tetragonal CsMn₂P₂ (I4/mmm, No. 139), neutral point defect Va_Mn, supercell of 25 atoms by vdW-DF → electronic density of states near the Fermi level (within about 0.4 eV) 0.614 states/eV per atom, DOS spin polarization near E_F -46.50 %, total magnetic moment per cell 15.77 μB, maximum site-projected spin moment 1.918 μB